Computed values

Compound  Case  Functional  Remark  Result
bare TiN(100)  reaction C6H6 → C6H5* + H* (by C-H scission, with the H going to the surface's N), 1.16 nm² cell  r2SCAN+rVV10  its electronic state is in doubt  transition-state Bader charge of the reacting Ti atom 1.88 e; transition-state Bader charge of the reacting N atom -1.73 e; transition-state Bader charge of the reacting C atom -0.37 e; transition-state Bader charge of the reacting H atom 0.34 e
amorphous TiO2 film surface with an areal OH density of 4.1/nm²  reaction MoCl5 → MoCl4* + Cl* (with one of the surface's O pulled off it and onto the Mo), A = 1.46 nm² per cell  r2SCAN+rVV10  one patch of a glass that a learned potential made; other bonds change too  transition-state Bader charge of the reacting Ti atom 2.29 e; transition-state Bader charge of the reacting O atom -0.94 e; transition-state Bader charge of the reacting Mo atom 2.21 e; transition-state Bader charge of the reacting Cl atom -0.63 e
clean C54-TiSi2(001) surface  reaction Hf(NMe2)4 → Hf(NMe2)3* + NMe2* (Hf(NMe2)4 = tetrakis(dimethylamido)hafnium) at a full inhibitor layer of pyridine (bound by pyridine → C5H4N* + H*; 3.8 per nm²), A = 1.57 nm² per cell  r2SCAN+rVV10  an unconfirmed saddle; the inhibitors move aside, over an unknown barrier; the slab has a lower form  transition-state Bader charge of the reacting Ti atom 1.41 e; transition-state Bader charge of the reacting Hf atom 2.36 e; transition-state Bader charge of the reacting N atom -1.19 e